Computed values

* SrIn$_{2}$I$_{4}$ (C2/m): rVV10 conduction-band effective mass 0.36 m₀
* MgPb$_{4}$S$_{4}$Se (C2/m): DFT (r2SCAN) conduction-band effective mass 0.24 m₀